Simulation summary

Tl4SSe (C2/m, no. 12); rVV10; calculated band gap 0.00 eV
HfSnO4 (Cmmm, no. 65), -1.5% biaxial strain in the (100) plane; r2SCAN; energy relative to the unstrained cell 10.65 meV/atom; mean in-plane stress, positive in tension -9.137 GPa
Ga7As3Sb4 (R3m, no. 160); PET-MAD-S 1.6+D3(BJ) (machine-learned potential); formation energy -0.28 eV/atom
SnPtS4 (P3m1, no. 156), 1 + 1 superlattice; LDA; hole mass (harmonic mean over directions) 1.187 m_e
Ga2SbS4 (I4/m, no. 87), +0.8% biaxial strain in the (001) plane; r2SCAN; energy relative to the unstrained cell 0.496 meV/atom; mean in-plane stress, positive in tension 0.325 GPa
KNa2P (Pmmn), +1.5% biaxial strain in the (001) plane; WC (remark: without LO-TO splitting); highest zone-center phonon frequency 224 cm-1
RuCuAl2 (Cmme, no. 67); WC; density of states within about 0.2 eV of the Fermi level 0.481 states/eV per atom
InS (indium monosulfide) (R-3m, no. 166); rev-vdW-DF2; calculated band gap 0.56 eV; vs experiment: InS (orthorhombic, Pnnm): band gap = 1.9 eV
B7NAs6 (I-4m2, no. 119); mTASK; mean electron effective mass 0.30 m_e
Sr2HfSnO6 (C2/m, no. 12); r2SCAN+D3(BJ)-ATM (remark: without LO-TO splitting); highest zone-center phonon frequency 806 cm-1
MnTa2O6 (C2/m); r2SCAN+rVV10; net magnetic moment 0.56 μB/atom
InAlSe2Te (Cm, no. 8); LDA (remark: doubtful: it includes the strain energy of another functional's geometry); formation energy -0.48 eV/atom
Li2SnO3 (Cmmm), -1.2% uniaxial strain along [100]; PBEsol; volume 10.4 Å³/atom
Hf2Rh6C (Fm-3m); PBEsol; density of states within about 0.2 eV of the Fermi level 0.653 states/eV per atom; shear modulus (Hill average) 117.4 GPa; Young's modulus (Hill average) 305.6 GPa; elastic constant C11 383.5 GPa; elastic constant C12 193.1 GPa; elastic constant C44 135.1 GPa
HfTa2 (P-6m2); HSE06; density of states within about 0.2 eV of the Fermi level 0.935 states/eV per atom; mean Fermi velocity 4.242 10⁵ m/s
Mg2Ta2Ti (I4/mmm); MACE-MPA-0 (machine-learned potential); elastic constant C11 171.6 GPa; elastic constant C12 29.00 GPa; elastic constant C13 57.15 GPa; elastic constant C33 111.9 GPa; elastic constant C44 46.80 GPa
Ga6AlBi7 (R3m, no. 160); PBEsol; bulk modulus 42 GPa
rock-salt aluminum nitride; QSGW; calculated band gap 7.36 eV; vs experiment: AlN (phase not stated): band gap = 6.2 eV (298 K, second group's measurement, ±0.1 eV, optical absorption)
GaAl4N2Sb3 (I-4m2); PBEsol; calculated band gap 0.00 eV
Sr5Ca3N4Se (Cm, no. 8); PBEsol; bulk modulus 44 GPa
3R-tantalum diselenide, at 4 GPa; HISS; density of states within about 0.2 eV of the Fermi level 0.596 states/eV per atom; mean Fermi velocity 3.573 10⁵ m/s
Ti4AuAsC2 (P-6m2); MACE-MPA-0 (machine-learned potential); volume 13.6 Å³/atom
CoCuPt8 (Cmmm, no. 65); r2SCAN; lattice constant a 3.886 Å; lattice constant b 19.31 Å; lattice constant c 3.892 Å; density 19.14 g/cm³; mean distance to the nearest neighbour 2.680 Å
Mg2ZnO3 (Cmcm, no. 63); HSE06; calculated band gap 3.76 eV